Simulation summary

a-InGaZnO4, O atom (bonded to 1 In, 2 Ga and 1 Zn; 3.19 Å from the defect) at an O vacancy holding one H (charge -1; as H on metal; the missing O was bonded to 1 In, 1 Ga and 1 Zn; nearest metals In at 1.5 Å, Ga at 1.6 Å, Ga at 2.6 Å, Ga at 3.5 Å and Ga at 3.6 Å) by r²SCAN (remark: such values missed their lab check; a learned potential made the glass; the structure isn't a minimum in HSE06; metals trap two of the electrons, and in HSE06 such forms are almost never as stable as charge +1) => ¹⁷O C_Q -2.04 MHz, asymmetry parameter of the nuclear quadrupole interaction 0.52